Calculated properties

Within TPSS, an isolated sheet of In2S3 (Cm) (N = 2 layers) is found to have a hole eff. mass (directional harmonic avg.) of 0.794 m_0. Sn3O4 (P21/c) was studied in mBJ, where its hole eff. mass (directional harmonic avg.) equals 2.117 m_0. Within mBJ, Al4N3P (Pm) is found to have a hole eff. mass (directional harmonic avg.) of 0.441 m_0. Within TM, GeHg2O6Si (R-3) is found to have a hole eff. mass (directional harmonic avg.) of 2.133 m_0 and an E_mix (ref. HgGeO3 and HgSiO3, both R-3c) of -1.129 meV per atom. Cs2RbTcO4 (I-42m) was studied in r2SCAN (remark: doubtful), where its hole eff. mass (directional harmonic avg.) equals 5.567 m_0. Within PBEsol+U, AgCl6CoRb2 (P-3m1) (remark: doubtful) is found to have a hole eff. mass (directional harmonic avg.) of 3.295 m_0. HfZrSn2S8 (P2/m) was studied in r2SCAN+D3(BJ), where its hole eff. mass (directional harmonic avg.) equals 0.661 m_0 and its median of the optical transition energies equals 5.233 eV. Within LDA, CsI2KO12Ti2 (C2) (remark: doubtful) is found to have a hole eff. mass (directional harmonic avg.) of 3.863 m_0. Within r2SCAN+D3(BJ), an isolated sheet of HfSe4Te (P2/m) (N = 2 layers) (remark: doubtful) is found to have a hole eff. mass (directional harmonic avg.) of 0.403 m_0. ILaPt (P-3m1) was studied in vdW-DF-cx, where its hole eff. mass (directional harmonic avg.) equals 0.569 m_0. Within PBEsol, MnNiO8S2 (P-3m1) (remark: doubtful) is found to have a hole eff. mass (directional harmonic avg.) of 3.507 m_0. ordered Sn0.25Ge0.75Se2 (C2) was studied in BEEF-vdW, where its hole eff. mass (directional harmonic avg.) equals 0.552 m_0. Within r2SCAN+D3(BJ), MoReS8VW (Cm) is found to have a hole eff. mass (directional harmonic avg.) of 0.808 m_0 and an E_mix (ref. W2VReS8 and Mo2VReS8, both Imm2) of -1.110 meV per atom. Within r2SCAN, Ba4BiOSb (I4mm) is found to have a hole eff. mass (directional harmonic avg.) of 0.280 m_0. Within r2SCAN, ordered In0.2Ga0.8Sb (Imm2) (remark: doubtful: the gap is so narrow that the bands may be inverted) is found to have a hole eff. mass (directional harmonic avg.) of 0.044 m_0. Within HLE17, Mg6SSe5 (P31m) is found to have a hole eff. mass (directional harmonic avg.) of 0.790 m_0. Within vdW-DF3-opt2, S6SeTeW4 (Pm) is found to have a hole eff. mass (directional harmonic avg.) of 0.790 m_0. An isolated sheet of Mo2S6Se4W3 (Cm) (1 ML) was studied in r2SCAN+D3(BJ) (remark: doubtful), where its hole eff. mass (directional harmonic avg.) equals 0.475 m_0. Within r2SCAN, FeIn12Os3 (Amm2) is found to have a hole eff. mass (directional harmonic avg.) of 0.747 m_0, a median of the optical transition energies of 2.830 eV and an E_mix (ref. OsIn3 and FeIn3, both P42/mnm) of 2.688 meV per atom. As2Ir2SeTe (P2_1) was studied in r2SCAN, where its hole eff. mass (directional harmonic avg.) equals 0.412 m_0, its median of the optical transition energies equals 3.830 eV and its E_mix (ref. IrAsTe and IrAsSe, both P213) equals 26.94 meV per atom. Within PBEsol, InO8V2Y (I-4m2) is found to have a hole eff. mass (directional harmonic avg.) of 3.745 m_0. Within r2SCAN, Ca2LuO6Sb (R-3) is found to have a hole eff. mass (directional harmonic avg.) of 1.665 m_0. Within LDA, a sheet of ZrTeS4 (P2/m) (3 layers) (remark: doubtful) is found to have a hole eff. mass (directional harmonic avg.) of 0.149 m_0. Within SCAN, Bi2PbS4 (R-3m) is found to have a hole eff. mass (directional harmonic avg.) of 0.682 m_0. Al3GaInSb5 (Cm) was studied in HSE06, where its hole eff. mass (directional harmonic avg.) equals 0.153 m_0 and its median of the optical transition energies equals 3.978 eV. Within r2SCAN, GaInLa2O6 (P2_1/c) (remark: doubtful) is found to have a hole eff. mass (directional harmonic avg.) of 2.939 m_0. Within HSE06, Cd2Mg2Se3Te (C2) is found to have a hole eff. mass (directional harmonic avg.) of 0.399 m_0, a G_Hill of 16.10 GPa, a VRH-averaged elastic modulus E of 43.28 GPa, an E_mix (ref. MgCdSe2 and MgCdTe2, both I-42d) of 9.446 meV per atom, a Voigt-Reuss-Hill Poisson ratio ν_VRH of 0.344 and a longitudinal sound velocity vl (polycrystalline) of 3.863 km s⁻¹. Within mBJ, ordered CdSe0.5Te0.5 (I-42d) is found to have a hole eff. mass (directional harmonic avg.) of 0.395 m_0. Within r2SCAN, C4CaCdN4S4 (C2) (remark: doubtful) is found to have a hole eff. mass (directional harmonic avg.) of 4.033 m_0. Within HSE06, BGaNa2O4 (I-4) is found to have a hole eff. mass (directional harmonic avg.) of 2.472 m_0. Within LDA, Br2Cl4Rb2Ti (I4/mmm) (remark: doubtful) is found to have a hole eff. mass (directional harmonic avg.) of 1.464 m_0. Within BLYP, ordered Ta1.5Nb0.5O5 (Pm) is found to have a hole eff. mass (directional harmonic avg.) of 5.138 m_0 and an E_mix (ref. Ta2O5 and Nb2O5, both Pbam) of 0.751 meV per atom.